{"formula": "low-density a-InGaZnO4 model with ρ = 4.75 g·cm⁻³", "case": "Zn atom (neighbours O at 1.90 and 1.93 Å; nearest metal Zn at 2.74 Å; 2.34 Å from the defect) with the most spin in its sphere at an O vacancy holding one H (charge 0; as H on metal; the missing O was bonded to 1 In and 3 Zn; nearest metals Zn at 1.8 Å, Zn at 1.9 Å, In at 2.1 Å, Zn at 2.3 Å and Zn at 3.4 Å)", "xc": "HSE06 on r²SCAN geometries", "remark": "a learned potential made the glass; this form is never the stable one in HSE06", "site-projected s spin magnetisation (PAW sphere) [electrons]": 0.087, "α minus β p-electron population in the atom's PAW sphere [electrons]": 0.065, "d component of the site-projected spin magnetisation (PAW sphere) [electrons]": 0.014}
{"formula": "amorphous 1:3:6 indium-gallium-zinc oxide", "case": "H atom (neighbours Ga at 1.69 Å (which has 3 O), Zn at 1.76 Å (3 O); nearest O at 2.62 and 2.73 Å) at an O vacancy holding one H (charge 0; as H on metal; the missing O was bonded to 1 In, 1 Ga and 2 Zn; nearest metals Ga at 1.9 Å, Zn at 2.0 Å, Zn at 2.3 Å, In at 2.8 Å and Ga at 3.6 Å)", "xc": "HSE06 on r²SCAN geometries", "remark": "a learned potential made the glass; it may ionize in a larger cell; this form is never the stable one in HSE06", "site-projected s spin magnetisation (PAW sphere) [electrons]": 0.003}